GGA-PBE run on AlAg3 [Pm-3m], neutral Al vacancy, 32-atom cell (remark: doubtful) finished: N(E) within ~0.4 eV of EF = 0.299 states/eV per atom
DFT-LDA run on bcc indium, (111) facet, film thickness 4.3 Å finished: WF = 4.32 eV [observed: In (I4/mmm): work function = 4.09 eV (polycrystal, photoelectric effect)]
HSE06@PBE run on AlBP₂ [P3m1, #156], (11-20) facet, film thickness 7.0 Å finished: theoretical band gap Eg = 1.90 eV
MACE-MPA-0+D3(BJ) (machine-learned potential) run on Al₄TeSeS₂ [P3m1, #156], Hg_Al center (site 1 of 4), 1 of 16 replaced finished: substitution energy E_sub = 1.04 eV
MACE-MPA-0 (machine-learned potential) run on Na₂TaNbO₆ [C2, #5] finished: frequency of the highest optical mode at Γ in the computed cell = 723.8 cm⁻¹
GGA-PBE run on Sn₄Se₃S₅, two-dimensional crystal finished: theoretical band gap Eg = 1.00 eV
GGA-PBE run on Mg₇ZnS₈ [P3m1, #156] finished: average volume per atom = 22.7 Å³ per atom
GGA-PBEsol run on wurtzite InN [P63mc], (10-10) surface, 6.2 Å film finished: electron affinity χ = 4.54 eV [observed: InN (P63mc): electron affinity = 5.8 eV]
r2SCAN+rVV10 run on In₂Ga₂SSe₃ [P3m1, #156], Si_Ga center (next to 1 In and 3 Se), at a (0001) biaxial strain of +1% (ordered structure's axes), site fraction 1/8 (remark: doubtful) finished: substitution energy E_sub = 1.87 eV
PET-OMat-S (machine-learned potential) run on Ge₅SiN₈ [I-4, #82], Sb_Ge center (site 2 of 2), 1 of 10 replaced finished: substitution energy E_sub = 2.93 eV
GGA-PBEsol run on V₁₃Ni₃ [P4/mmm, #123] finished: N(E) within ~0.4 eV of EF = 1.208 states/eV per atom
GGA-PBEsol run on Rb₂Se₃ [Cmc2₁, #36], (110) facet, film thickness 6.2 Å finished: ⟨dNN⟩ = 2.767 Å, separation of the film's two opposite outermost atomic planes = 5.077 Å, shortest interatomic contact = 2.392 Å
GGA-PBE run on TaWB₂ [R-3m, #166], V_W⁰ center, 28-site supercell, all Δμ = 0 relative to the elemental phases finished: ΔEf = 4.29 eV
GGA-PBEsol run on Zn₈S₇Se [P3m1, #156], Cl_S center (site 2 of 7), dopant: Cl, 4.76% finished: unit-cell edge length a = 3.832 Å, unit cell dimension c = 25.07 Å, average bond length at the dopant site (4 nearest neighbors) = 2.530 Å, change in average atomic volume = 1.596 %
CHGNet 0.3.0 (machine-learned potential) run on PtSi2C2Sn [Imm2], (010) surface, 9.7 Å film finished: E_surf = 1.16 J m⁻²
GGA-PBEsol run on delafossite copper indium oxide [R-3m, #166], (11-20) facet, film thickness 8.3 Å finished: E_surf = 0.98 J m⁻²